{"formula": "gaseous Zr(MeCp)2(OMe)⁻", "case": "singlet, anion of: methoxobis(methylcyclopentadienyl)zirconium", "xc": "ωB97X-D3(BJ)", "remark": "more diffuse functions might bind the anion more", "Hirshfeld charge on Zr [e]": 0.29, "Hirshfeld charge on each methylcyclopentadienyl ligand [e]": -0.47, "q_Hirshfeld(OMe) [e]": -0.35}
{"formula": "gaseous Zr(vinyl)Cl3", "case": "name: trichloro(vinyl)zirconium", "xc": "ωB97X-D3(BJ)", "Hirshfeld charge on Zr [e]": 0.62, "Hirshfeld charge of the vinyl ligand [e]": -0.07, "minimum Hirshfeld atomic charge q(Cl) [e]": -0.19, "most positive Hirshfeld charge on a single Cl atom [e]": -0.17}
{"formula": "gaseous Zr(iPr)(OMe)3", "case": "name: isopropyltrimethoxozirconium", "xc": "ωB97X-D3(BJ)", "Hirshfeld charge on Zr [e]": 0.80, "sum of Hirshfeld atomic charges over the isopropyl group [e]": -0.17, "Hirshfeld charge summed over the atoms of a single methoxo ligand [e]": -0.21}
{"formula": "gaseous ZrClI⁻", "case": "doublet, anion of: chloroiodozirconium", "xc": "ωB97X-D3(BJ)", "remark": "a ground state's spin is unsure", "Hirshfeld charge on Zr [e]": -0.25, "Hirshfeld charge on Cl [e]": -0.37, "Hirshfeld charge on I [e]": -0.38, "Hirshfeld spin population on the Zr atom": 0.99, "Hirshfeld spin population on the Cl atom": 0.01, "Hirshfeld spin population on the I atom": 0.01}
{"formula": "gaseous ZrCl(OMe)3⁺", "case": "doublet, cation of: chlorotrimethoxozirconium", "xc": "ωB97X-D3(BJ)", "Hirshfeld charge on Zr [e]": 0.91, "Hirshfeld charge on Cl [e]": -0.16, "lowest charge on any coordinated methoxy group from Hirshfeld population analysis [e]": -0.06, "highest charge on one methoxido ligand from Hirshfeld population analysis [e]": 0.37, "Hirshfeld spin population on the Zr atom": 0.01, "Hirshfeld spin population on the Cl atom": 0.00}
{"formula": "gaseous Zr(NH2)(NMe2)", "case": "name: amido(dimethylamido)zirconium", "xc": "ωB97X-D3(BJ)", "remark": "a ground state's spin is unsure", "Hirshfeld charge on Zr [e]": 0.31, "q_Hirshfeld(NH2 ligand) [e]": -0.19, "net Hirshfeld charge on the dimethylamide ligand [e]": -0.12}
{"formula": "gaseous ZrCl3(NEtMe)⁻", "case": "doublet, anion of: trichloro(ethylmethylamido)zirconium", "xc": "ωB97X-D3(BJ)", "Hirshfeld charge on Zr [e]": 0.36, "minimum Hirshfeld atomic charge q(Cl) [e]": -0.37, "most positive Hirshfeld charge on a single Cl atom [e]": -0.36, "sum of Hirshfeld atomic charges over the ethylmethylamido ligand [e]": -0.27, "Hirshfeld spin population on the Zr atom": 0.81, "Hirshfeld spin on each Cl": 0.04}
{"formula": "gaseous ZrOCl⁺", "case": "singlet, cation of: chlorooxozirconium", "xc": "ωB97X-D3(BJ)", "Hirshfeld charge on Zr [e]": 1.39, "Hirshfeld charge on O [e]": -0.33, "Hirshfeld charge on Cl [e]": -0.07}
{"formula": "gaseous ZrCl2(OH)2", "case": "name: dichlorodihydroxozirconium", "xc": "ωB97X-D3(BJ)", "Hirshfeld charge on Zr [e]": 0.77, "Hirshfeld charge on each Cl atom [e]": -0.22, "Hirshfeld charge on each OH ligand [e]": -0.17}
{"formula": "gaseous ZrCl2(NEtMe)", "case": "name: dichloro(ethylmethylamido)zirconium", "xc": "ωB97X-D3(BJ)", "Hirshfeld charge on Zr [e]": 0.52, "Hirshfeld charge on each Cl atom [e]": -0.23, "sum of Hirshfeld atomic charges over the ethylmethylamido ligand [e]": -0.05, "Hirshfeld spin population on the Zr atom": 0.95, "Hirshfeld spin on each Cl": 0.02, "NEtMe spin population (Hirshfeld)": 0.01}
{"formula": "gaseous Zr(NH2)2(NMe2)⁺", "case": "singlet, cation of: diamido(dimethylamido)zirconium", "xc": "ωB97X-D3(BJ)", "Hirshfeld charge on Zr [e]": 1.05, "charge on each amido ligand (Hirshfeld) [e]": -0.07, "net Hirshfeld charge on the dimethylamide ligand [e]": 0.09}
{"formula": "gaseous ZrO(OH)2⁺", "case": "doublet, cation of: dihydroxooxozirconium", "xc": "ωB97X-D3(BJ)", "Hirshfeld charge on Zr [e]": 1.31, "Hirshfeld atomic charge of the terminal O on the Zr centre [e]": -0.16, "Hirshfeld charge on each OH ligand [e]": -0.08, "Hirshfeld spin population on the Zr atom": 0.03, "Hirshfeld Nα − Nβ for the terminal O on the central Zr": 0.93, "ρ_spin per OH ligand (Hirshfeld)": 0.02}
{"formula": "gaseous Zr(NEt2)⁻", "case": "triplet, anion of: (diethylamido)zirconium", "xc": "ωB97X-D3(BJ)", "Hirshfeld charge on Zr [e]": -0.58, "Hirshfeld partial charge on the diethylamino group [e]": -0.42, "Hirshfeld spin population on the Zr atom": 1.93, "sum of Hirshfeld atomic spin populations over the diethylamido ligand": 0.07}
{"formula": "gaseous ZrCp(NH2)3⁻", "case": "doublet, anion of: triamido(cyclopentadienyl)zirconium", "xc": "ωB97X-D3(BJ)", "remark": "more diffuse functions might bind the anion more; the ion is at best metastable", "Hirshfeld charge on Zr [e]": 0.41, "Hirshfeld charge on the Cp ligand [e]": -0.40, "Hirshfeld charge of the most electron-rich amido ligand [e]": -0.35, "highest charge on a coordinated NH₂ group from Hirshfeld population analysis [e]": -0.31, "Hirshfeld spin population on the Zr atom": 0.68, "Cp spin population (Hirshfeld)": 0.18}
{"formula": "gaseous Zr(iPr)Cl3⁻", "case": "doublet, anion of: trichloro(isopropyl)zirconium", "xc": "ωB97X-D3(BJ)", "Hirshfeld charge on Zr [e]": 0.38, "sum of Hirshfeld atomic charges over the isopropyl group [e]": -0.35, "minimum Hirshfeld atomic charge q(Cl) [e]": -0.36, "most positive Hirshfeld charge on a single Cl atom [e]": -0.33, "Hirshfeld spin population on the Zr atom": 0.84, "Hirshfeld spin population on the isopropyl ligand": 0.05}
{"formula": "gaseous Zr(OMe)2", "case": "name: dimethoxozirconium", "xc": "ωB97X-D3(BJ)", "remark": "a ground state's spin is unsure", "Hirshfeld charge on Zr [e]": 0.41, "Hirshfeld charge summed over the atoms of a single methoxo ligand [e]": -0.20}
{"formula": "gaseous ZrOF⁺", "case": "singlet, cation of: fluorooxozirconium", "xc": "ωB97X-D3(BJ)", "Hirshfeld charge on Zr [e]": 1.54, "Hirshfeld charge on O [e]": -0.33, "Hirshfeld charge on F [e]": -0.20}
{"formula": "gaseous ZrCl3(OSiMe3)⁺", "case": "doublet, cation of: trichloro(trimethylsiloxo)zirconium", "xc": "ωB97X-D3(BJ)", "Hirshfeld charge on Zr [e]": 0.75, "minimum Hirshfeld atomic charge q(Cl) [e]": -0.14, "most positive Hirshfeld charge on a single Cl atom [e]": -0.12, "Hirshfeld charge on the trimethylsiloxo ligand [e]": 0.64, "Hirshfeld spin population on the Zr atom": 0.00, "Hirshfeld spin on each Cl": 0.00}